Ba8W3Re2O24 [R-3m, #166] was studied in r²SCAN, where its theoretical band gap equals 0.00 eV. Sr5Pb4 [Pnma, #62] was studied in r²SCAN, where its states at Fermi level with spin-orbit coupling equals 0.85 per eV per atom. Ni(OH)Cl [R3m] was studied in r²SCAN+U+rVV10, where its mean electron mass equals 5.30 m_e. Within r²SCAN, LiSr2Ge3 [Fmmm] is found to have a shear modulus of 35.0 GPa, a Young's modulus of 83.0 GPa, a Poisson ratio of 0.19, a density of 4.43 g/cm³, a hydrostatic bulk modulus of 43.0 GPa and a universal anisotropy index of 0.21. Within r²SCAN, Mg4Pd2GeSi [P-6m2] is found to have a states at the Fermi level of 0.27 per eV per atom. BaPt3Au2 [P6/mmm, #191] was studied in r²SCAN, where its absorption of a small sphere in water (400 to 700 nm) equals 17 μm²/μm³ and its absorption of a small sphere in water (700 to 1350 nm) equals 4.1 μm²/μm³. Within r²SCAN, KYCu2P2 [P-3m1] is found to have a reflectance (450 nm) of 30 %, a reflectance (550 nm) of 43 %, a reflectance (633 nm) of 44 % and a reflectance (650 nm) of 44 %. WMn4Al3 [P4/mmm, #123] was studied in r²SCAN, where its unscreened plasma energy of free electrons equals 2.94 eV, its least unscreened plasma energy over polarisations equals 0.50 eV, its lowest plasmon equals 21.05 eV, its sunlight absorbed by an opaque piece equals 45 %, its daylight through a 10 nm film equals 21 % and its width of hyperbolic range equals 0.07 eV. Within r²SCAN, Ti3Ni4Bi2Sb2 [I-42m, #121] is found to have a nearest neighbours (Ni–Sb) of 2.50 Å, a nearest neighbours (Ti–Ni) of 2.51 Å and a nearest neighbours (Ni–Bi) of 2.63 Å. Within r²SCAN, Sc4P2SeS [I-4m2] is found to have an absorption of a small sphere in water (400 to 700 nm) of 12 μm²/μm³ and an absorption of a small sphere in water (700 to 1350 nm) of 19 μm²/μm³. Within r²SCAN, Hf2CoPd [C2/m, #12] is found to have a resistivity times mean free path along worst axis of 33.8 ×10⁻¹⁶ Ω m². C8H9BrF3NO [P1] was studied in r²SCAN+rVV10, where its nearest neighbours (H–N) equals 1.02 Å, its nearest neighbours (C–H) equals 1.09 Å, its nearest neighbours (C–O) equals 1.23 Å, its nearest neighbours (C–C) equals 1.33 Å, its nearest neighbours (C–F) equals 1.33 Å and its nearest neighbours (C–Br) equals 1.91 Å. PtAu2Zn2 [Cmmm, #65] was studied in r²SCAN, where its field gradient Vzz (Zn) equals -2.60 ×10²¹ V/m², its field gradient's asymmetry (Zn) equals 0.61, its quadrupole coupling size (Zn) equals 7.68 MHz and its highest NQR line (Zn) equals 2.17 MHz. Within r²SCAN+rVV10, TiNbS4 [C2/m] is found to have an interband ε2 (3 eV) of 3.5 and an interband ε2 (5 eV) of 10. TiCoGe [P-62m, #189] was studied in r²SCAN, where its shear modulus equals 84.7 GPa, its Young's modulus equals 218 GPa, its Poisson ratio equals 0.29, its density equals 7.36 g/cm³, its hydrostatic bulk modulus equals 167 GPa and its universal anisotropy index equals 1.1. Ba2IrPdGa6 [R-3m] was studied in r²SCAN, where its unscreened plasma energy of free electrons equals 2.53 eV, its least unscreened plasma energy over polarisations equals 2.45 eV, its lowest plasmon equals 11.95 eV, its sunlight absorbed by an opaque piece equals 44 %, its daylight through a 10 nm film equals 23 % and its width of hyperbolic range equals 0.00 eV. Within r²SCAN+rVV10, Cs2Tb6N2Te7 [C2/m, #12] is found to have a distance to the next valence band of 0.33 eV. Within r²SCAN, Pd3CuSb [P21/m, #11] is found to have an energy of formation of -0.31 eV/atom. Within r²SCAN, ErWC2 [Pnma, #62] is found to have a shear modulus of 128 GPa, a Young's modulus of 322 GPa, a Poisson ratio of 0.26, a density of 12.3 g/cm³, a hydrostatic bulk modulus of 223 GPa and a universal anisotropy index of 0.07. Mg3Pt2Zn2 [C2/m, #12] was studied in r²SCAN (remark: elastically unstable), where its elastic constant (C46) equals 42.4 GPa. Within r²SCAN, CsSr(N3)3 [C2/c, #15] is found to have a quadrupole coupling size (Sr) of 15.3 MHz and a highest NQR line (Sr) of 2.43 MHz. Within r²SCAN, Ba8AgAu2N [Cmmm, #65] is found to have a width of hyperbolic range of 0.00 eV and a mean interband ε2 from 800 to 2500 nm of 25. lead germanate [P-6, #174] was studied in r²SCAN, where its mean Bader basin volume (Pb) equals 25.0 Å³, its mean Bader basin volume (Ge) equals 8.1 Å³ and its mean Bader basin volume (O) equals 15.5 Å³. Mn2ZnIn [P4/mmm, #123] was studied in r²SCAN, where its quadrupole coupling size (Zn) equals 9.92 MHz, its highest NQR line (Zn) equals 2.98 MHz, its field gradient Vzz (In) equals 6.45 ×10²¹ V/m², its field gradient's asymmetry (In) equals 0.69, its quadrupole coupling size (In) equals 120 MHz and its highest NQR line (In) equals 19.3 MHz.